DFT results

[harmonic transition-state theory on rev-vdW-DF2] reaction O2* → 2 O* on Ru(10-15) precovered with 0.6 cymene per nm², 1.69 nm² cell, cymene: p-cymene (remark: this method missed its lab check on clean surfaces' barriers; an adsorbed state may be short-lived; it may split as it lands; the search may have missed a lower arrangement of the layer): log10 of the forward rate constant in s⁻¹ (200 °C) = 11.1, log10 of the forward rate constant in s⁻¹ (300 °C) = 11.5, log10 of the forward rate constant in s⁻¹ (400 °C) = 11.7